Calculated properties

rutile TiO2 [P42/mnm], +3% biaxial strain in the (001) plane, other dimensions held
functional: GFN1-xTB (tight binding)
m_h* (harmonic average over directions): 0.892 mₑ
energy relative to the unstrained structure: 13.70 meV per atom
⟨σ_∥⟩ (tension positive): 7.171 GPa
observed: unstrained TiO2 (anatase, I41/amd): hole mass 0.8 m_e (298 K)

Pt3S4Se2 [P-3m1], on the lattice of Ge3S4Se2
functional: HSEsol
computed band gap E_g: 1.5 eV

K2Si2O5 [I41/a], -1% biaxial strain in the (110) plane
functional: PBE+D3
remark: doubtful
m_h* (harmonic average over directions): 5.091 mₑ

ScTaNb2Mn2 [Imm2], -1% biaxial strain in the (001) plane
functional: SevenNet-0 (machine-learned potential)
mean atomic volume: 17 Å3/atom

InAlAsN [Pmm2], -1.5% biaxial strain in the (001) plane
functional: PBE
mean atomic volume: 19 Å3/atom

KSrFe4As4 [C2/m]
functional: SevenNet-l3i5 (machine-learned potential)
formation energy per atom: -0.4 eV/atom

Sc4AsN3 [Cm]
functional: LDA
remark: doubtful
m_h* (harmonic average over directions): 0.891 mₑ

InGa2BN4 [Cm], at 5 GPa
functional: PBE+D3(BJ)
m_e*: 0.21 mₑ

Mg5Au [R32]
functional: PBEsol
formation energy per atom: -0.2 eV/atom

Mo3Pt [Pm-3m]
functional: PBEsol
bulk modulus B: 290 GPa

mercury gallium telluride (HgGa2Te4) [I-4]
functional: PBE
volumetric mass density: 5.991 g/cm³
mean distance to the closest neighbouring atom: 2.703 Å
a-axis lattice constant: 6.262 Å
lattice parameter c: 12.02 Å
average distance from the Te site to its 3 nearest neighbors: 2.743 Å
observed: density 6.42 g/cm³ (tetragonal defect chalcopyrite type, directly measured density), a = 6.025 Å (tetragonal defect chalcopyrite type)

In3AlAs4 [R3m]
functional: WC
formation energy per atom: -0.3 eV/atom